Computed values

With r2SCAN+D3(BJ), we obtain for Sb6S2Se2Te5 in C2/m a lowest optical phonon at the zone centre (negative if imaginary) of -34.11 cm⁻¹.

With HISS, we obtain for LiZn2ScSe4 in I-42m a lowest optical phonon at the zone centre (negative if imaginary) of 74.68 cm⁻¹.

Calculations on BiBeLi in P6_3mc with PET-OMAD-S+D3(BJ) (machine-learned potential) yield a lowest optical phonon at the zone centre (negative if imaginary) of 71.64 cm⁻¹, a mean lattice thermal conductivity at 300 K of 11.14 W/(m K), a lattice thermal conductivity across the c axis at 300 K of 9.082 W/(m K), a lattice thermal conductivity along the c axis at 300 K of 15.26 W/(m K) and a mean lattice thermal conductivity at 300 K with a single isotope of each element of 11.18 W/(m K).

Calculations on Ba2SrCa7Cd2 in I4mm with PBEsol yield a lowest optical phonon at the zone centre (negative if imaginary) of 37.77 cm⁻¹.

With r²SCAN, we obtain for β1-AlCu3 (-0.75% uniaxial strain along [111]) a lowest optical phonon at the zone centre (negative if imaginary) of 164.1 cm⁻¹.

With PET-OMAD-S (machine-learned potential), we obtain for Hg4Cd2Se3S3 in P1 a lowest optical phonon at the zone centre (negative if imaginary) of 20.38 cm⁻¹.

Calculations on Zr2TaSiC4 in P3m1 (at 4.5 GPa) with r²SCAN yield a lowest optical phonon at the zone centre (negative if imaginary) of 68.04 cm⁻¹.

Calculations on Bi4AgAu in P4/mmm with PBEsol yield a lowest optical phonon at the zone centre (negative if imaginary) of 49.40 cm⁻¹.

Calculations on AlTa4Si in I422 with HSE06 yield a lowest optical phonon at the zone centre (negative if imaginary) of 103.8 cm⁻¹.

Calculations on BiVSr3O8 in R3m with PBEsol yield a lowest optical phonon at the zone centre (negative if imaginary) of -175.2 cm⁻¹, a mean electronic relative permittivity of 4.247 and a long-wavelength refractive index (mean over directions) of 2.061.

Calculations on CdAg2GeS2Te2 in Fmm2 with PET-OMat-S (machine-learned potential) yield a lowest optical phonon at the zone centre (negative if imaginary) of 21.29 cm⁻¹.

With MACE-MPA-0+D3(BJ) (machine-learned potential), we obtain for ordered MgS0.8Te0.2 in R3m a lowest optical phonon at the zone centre (negative if imaginary) of 19.46 cm⁻¹.